Computed values

r²SCAN+U run on Cr3TeO8 in P6_3mc, No. 186 finished: number of 3d electrons per chromium atom in filled states = 4.0, band center ε_3d − E_VBM of occupied Cr states = -2.59 eV, number of 5s electrons per tellurium atom in filled states = 0.7, band center ε_5s − E_VBM of occupied Te states = -10.57 eV, number of 5p electrons per tellurium atom in filled states = 1.3, band center ε_5p − E_VBM of occupied Te states = -6.55 eV
hybrid DFT (HSE06) run on Tl2Ba3SrCu2HgO10 in I4mm, No. 107 finished: theoretical electronic band gap = 0.64 eV
DFT (r2SCAN) run on SrZrP2 in R-3m finished: wavelength of the dip in reflectivity = 440 nm, R_min at the reflectivity dip = 24 %
DFT (r2SCAN) run on RbAgPdF5 in Imma finished: resistivity × MFP, worst axis = 656 ×10⁻¹⁶ Ω m², degree of transport spin polarisation = -100 %